PET-OMat-S (machine-learned potential) gives rhombohedral Ga1 Hf2 N1 (space group #166) a volume per atom of 15.6 Å3/atom.
PET-OMAD-S (machine-learned potential) gives rhombohedral Be4 Mg1 S1 Se4 (space group #160) ((10-10)-plane biaxial strain: +3%) a volume per atom of 18.7 Å3/atom.
GGA-PBEsol predicts that monoclinic Ba1 Hf2 O7 Zr1 (space group #5) has a frequency of the lowest Γ-point optical mode (negative values denote imaginary frequencies) of 90.37 cm-1, a mean high-frequency relative permittivity of 4.908 and an isotropically averaged refractive index n(λ → ∞) of 2.216.
SevenNet-0 (machine-learned potential) gives trigonal Co1 Ni1 P4 W2 (space group #164) a ΔE_f of -0.51 eV/atom.
r2SCAN+rVV10 predicts that PbAt2 (space group R-3m) has an effective mass of electrons of 0.22 mₑ.
PET-MAD-S 1.6 (machine-learned potential) predicts that tetragonal ordered Hg0.5Cd0.5S0.5Te0.25Se0.25 (space group #123) has a bulk modulus of 62 GPa.
r²SCAN predicts that Cd3ZnSeTe3 (space group P3m1) has a strong optical absorption onset E_onset at 10 μm⁻¹ of 2.566 eV, a R at 589 nm of 24.87 %, a refractive index at a wavelength of 589 nm of 2.974, a k at 589 nm of 0.202, a refractive index at a wavelength of 193 nm of 1.618 and a k at 193 nm of 2.129.
HISS predicts that triclinic C6H8N10O10 (space group #2) (at 3 GPa) has a computed minimum direct band gap of 3.736 eV.